Calculated properties

isolated Mo adatom on W(110) whose top layer contains Ga at a fraction of 1/4 / RPBE (remark: the same calculation in r2SCAN+rVV10 missed its lab check on metal adatoms; the added element's arrangement is assumed) / adsorption energy from the free atom (negative if bound) -4.595 eV
isolated Mo adatom on Cu(100) whose top layer contains Ge at a fraction of 1/4 / r2SCAN+rVV10 (remark: this method missed its lab check on metal adatoms; the adatom is metastable, as it's lower once it enters or rearranges the surface; the added element's arrangement is assumed) / adsorption energy from the free atom (negative if bound) -2.522 eV